First-principles data

With r2SCAN+U, we obtain for the (51-1) surface of FeBa2TlO5 (space group C2/c) a γ_surf of 0.8 J/m2. With r2SCAN+rVV10, we obtain for the (112) surface of HgC2N2 (space group I-42d) a γ_surf of 0.2 J/m2. With DFT-r2SCAN, we obtain for IrTiHf (space group Imma) a hyperbolic bandwidth of 0.00 eV, a C* of 5, a perceptual lightness L* of 77.8, an a* value of 4, a yellowness (b*) of 3 and a lowest plasma energy E_p over electric-field directions of 3.20 eV. Calculations on purple bronze Mo6TlO17 with DFT-r2SCAN yield a Drude plasma frequency for E ∥ a of 2.91 eV, a plasma frequency ω_p along b of 2.91 eV and an ω_p,c of 0.03 eV. Calculations on In2SrN2 (space group R-3m) with r2SCAN's bands fitted to HSE06's (with spin-orbit coupling) yield an energy gap E_g of the band structure used, at the HSE06+SOC level of 1.07 eV. With r2SCAN+rVV10, we obtain for Sn4In4Ni (space group Cmmm) a density of 7.45 g/cm³, a ΔE vs. competing phases of 99 meV per atom, an E_coh of 3.24 eV per atom and a Fermi-level density of states of 0.48 per eV per atom. With r2SCAN+rVV10, we obtain for the (010) surface of Sn3NaTe4 (space group Cmmm) a γ_surf of 0.3 J/m2. Calculations on Pd2AsTe (space group P-6m2) with DFT-r2SCAN yield a modulus of elasticity in shear of 20 GPa and a modulus of elasticity of 57 GPa.